DFT results

MgBa2Te2Cl2 (I4/mmm, no. 139)
functional: DFT-PBEsol
elastic stiffness constant C13: 21.65 GPa
elastic stiffness constant C33: 56.68 GPa
elastic stiffness constant C44: 6.22 GPa
longitudinal sound velocity vl (polycrystalline): 3.276 km/s

V2ScLuO8 (I-4m2, no. 119)
functional: HISS
elastic stiffness constant C13: 105.3 GPa
elastic stiffness constant C33: 347.4 GPa
elastic stiffness constant C44: 46.70 GPa
polycrystalline Poisson's ratio ν (Hill average): 0.336
longitudinal sound velocity vl (polycrystalline): 6.842 km/s
shear sound speed (polycrystalline): 3.399 km/s

Mg4CdTe5 (I-4m2)
functional: DFT-r2SCAN
elastic stiffness constant C13: 32.80 GPa
elastic stiffness constant C33: 48.64 GPa
elastic stiffness constant C44: 19.43 GPa
polycrystalline Poisson's ratio ν (Hill average): 0.339
longitudinal sound velocity vl (polycrystalline): 3.708 km/s
shear sound speed (polycrystalline): 1.830 km/s

W2PbBaO8 (I-4m2, no. 119)
functional: N12
elastic stiffness constant C13: 41.23 GPa
elastic stiffness constant C33: 129.7 GPa
elastic stiffness constant C44: 0.48 GPa
polycrystalline Poisson's ratio ν (Hill average): 0.433
longitudinal sound velocity vl (polycrystalline): 3.318 km/s
shear sound speed (polycrystalline): 1.138 km/s